Calculated properties

- GeSi3 [Pmmn], -1.5% biaxial strain in the (001) plane: Tersoff (force field) strain energy Es 4.335 meV/atom, average in-plane normal stress (+ tensile, − compressive) -2.256 GPa
- cubic perovskite SrFeO₃ [Pm-3m], +1.5% biaxial strain in the (110) plane: SevenNet-0 (machine-learned potential) strain energy Es 3.123 meV/atom, average in-plane normal stress (+ tensile, − compressive) 2.734 GPa
- Ta₄Nb₄MnFe [Cmmm], +2.4% uniaxial strain along [010]: r2SCAN meta-GGA (remark: doubtful) strain energy Es 7.173 meV/atom
- AlNbO₄ [Cmmm], +3% uniaxial strain along [100]: SCAN+rVV10 strain energy Es 16.15 meV/atom, uniaxial stress σ (positive in tension) 16.94 GPa
- fcc Ir, -0.75% uniaxial strain along [111]: GFN1-xTB (tight binding) strain energy Es 0.635 meV/atom, uniaxial stress σ (positive in tension) -2.033 GPa
- ZnAlAsS [R3m], +3% biaxial strain in the (10-10) plane: DFT (PBEsol) strain energy Es 15.81 meV/atom, average in-plane normal stress (+ tensile, − compressive) 3.895 GPa
- Cd₅Hg₂S₆Se [Imm2], +2% uniaxial strain along [100], other dimensions held: DFT (PBEsol) strain energy Es 2.751 meV/atom, uniaxial stress σ (positive in tension) 1.725 GPa
- hexagonal BN, +3% shear strain between [0001] and [1-100]: r2SCAN+rVV10 strain energy Es 0.150 meV/atom, shear stress 0.181 GPa
- HSbS₂ [C2/m], +1.6% biaxial strain in the (010) plane: r2SCAN+D3(BJ) strain energy Es 1.285 meV/atom, average in-plane normal stress (+ tensile, − compressive) 0.582 GPa
- CdPbGeO₄ [Pmc2₁], +0.8% biaxial strain in the (100) plane: HSE06 hybrid DFT strain energy Es 0.777 meV/atom, average in-plane normal stress (+ tensile, − compressive) 1.110 GPa
- bismuthinite (Bi₂S₃), -0.8% uniaxial strain along [001]: r2SCAN+D3(BJ)-ATM strain energy Es 0.279 meV/atom, uniaxial stress σ (positive in tension) -0.447 GPa
- CdGa₄Bi₄Te [R3m], +3% biaxial strain in the (11-20) plane, other dimensions held: DFT (PBEsol) strain energy Es 16.47 meV/atom, average in-plane normal stress (+ tensile, − compressive) 2.513 GPa